DFT results

Calculations on Sc6RuPd (I4/mmm) with r²SCAN yield an unscreened Drude plasma frequency ħω_p of 2.91 eV, a minimum unscreened plasma energy over polarizations of 1.93 eV, a lowest bulk plasmon energy of 12.38 eV, an α_s (opaque sample) of 46 %, a fraction of daylight transmitted by a 10-nm-thick film of 36 % and a hyperbolic bandwidth of 0.00 eV.

With r²SCAN+U, we obtain for Tl3Ni2CoF9 (No. 164) an energy above the convex hull of 0.0 meV per atom, a ρ of 7.69 g/cm^3 and a formation energy per atom including spin-orbit coupling of -2.148 eV atom⁻¹.

With HSE, we obtain for AcCoF6 (No. 12) a computed direct band gap of 4.26 eV and a computed band gap with SOC of 4.21 eV.

With r²SCAN, we obtain for Na3Cd2IrO6 (C2/m) a principal EFG component V_zz at the Cd site of 6.76 ×10²¹ V/m² and a η_Q(Cd) of 0.36.